First-principles data

[r2SCAN ΔSCF on r2SCAN+rVV10 geometries] clean monoclinic ZrO2(-111) slab, surface Zr atom (bonded to 6 O, and to O of the adsorbate; 1.0 Å below the adsorbate-free surface's top heavy atom; one of 2 alike) beside intact adsorbed acetylacetone (enol), coverage 0.75 per nm² (remark: its lab check passed, but had no case like this; its calibration, in a metal, may not carry over; at best metastable, as a reacted form is lower; less sure for a transition metal in a compound): zirconium 3d5/2 ionisation energy referred to the adsorbate-free surface's vacuum level after calibration against a single measured line = 186.78 eV